First-principles data

HSE06 hybrid DFT predicts that a B antisite on the N site in BN (#216) (q = 0, S = 1, approx. Cs point group) (remark: the ground state is unsure) has a combined contribution of all boron atoms to the net spin magnetisation of 1.53 electrons and a combined contribution of all nitrogen atoms to the net spin magnetisation of 0.47 electrons.